crystal; symmetry; system; theory; remark; result; expt.
AgBC₄N₄; P4̄3m, cubic; -; HSEsol; -; "calculated widest band gap in the vicinity of the Fermi level 5.981 eV; calculated energy of the lowest unoccupied state relative to the highest occupied state 5.981 eV"; -
ordered Cd₀.₆Hg₀.₂Zn₀.₂S; P1, triclinic; Cu_Cd defect (site 1 of 3), substitution level 1/9; rev-vdW-DF2; doubtful: it includes the strain energy of another functional's geometry; substitutional energy 1.30 eV; -
CaGeO3 perovskite; Pnma; As substituting for Ge, 1 in 8; MS1; -; "calculated widest band gap in the vicinity of the Fermi level 2.048 eV; calculated energy of the lowest unoccupied state relative to the highest occupied state 0.000 eV"; -
Al₃Co₂; I4/mmm, tetragonal; Cu_Co defect, substitution level 1/10; SevenNet-l3i5 (machine-learned potential); -; substitutional energy 1.08 eV; -
AuPd₄Sn(100); C2/m, monoclinic; 16.7 Å slab; OFR2; -; density of electronic states g(E) within roughly 0.2 eV on either side of the Fermi level 0.480 states/eV per atom; -
MgRhY; Pnma, orthorhombic; -; r2SCAN meta-GGA; -; "unit-cell parameter a 7.055 Å; unit-cell parameter b 4.100 Å; length of lattice vector c 8.529 Å"; -
GaMnNiRu(110); F4̄3m, cubic; 6.2 Å slab; r2SCAN meta-GGA; -; "mean distance to the closest neighbouring atom 2.483 Å; vertical distance between the film's topmost and bottommost nuclei 4.333 Å; minimum nearest-neighbour distance 2.407 Å"; -
CHf₂Mo₄N₅; C2, monoclinic; neutral V_N defect (site 2 of 3), 36 atoms per supercell, pure elements as reference; r²SCAN+SOC; doubtful: it includes the strain energy of another functional's geometry; defect formation enthalpy ΔHf 2.85 eV; -
ordered CdPtSi₀.₇₅Ge₀.₂₅; Pm, monoclinic; -; PET-OMAD-S (machine-learned potential); doubtful: it relaxed to a cell whose proportions differ from the given one's by over 8%; formation enthalpy -0.41 eV per atom; -
Pt₃Rh(112̄0); R3̄m, rhombohedral; 6.9 Å slab; r²SCAN+SOC; -; density of electronic states g(E) within roughly 0.2 eV on either side of the Fermi level 1.637 states/eV per atom; -
alpha-cristobalite GeO2; P41212; Be substituting for Ge, 1 in 8; DD-PBE0; doubtful; calculated widest band gap in the vicinity of the Fermi level 2.922 eV; undoped GeO2 (rutile, P42/mnm): optical gap = 5.35 eV (direct-allowed transition)
AgAu₂Ga₂Sc; P3̄m1, trigonal; -; HSE06 hybrid DFT; doubtful: it includes the strain energy of another functional's geometry; formation enthalpy -0.47 eV per atom; -